DFT results

Sn2CdHgBa4 (No. 166) by DFT-PBE (remark: without LO-TO splitting) -> highest optical phonon frequency at Γ 89 1/cm
CoFeB2 (No. 74) by PET-OMat-S (machine-learned potential) -> formation enthalpy -0.4 eV atom⁻¹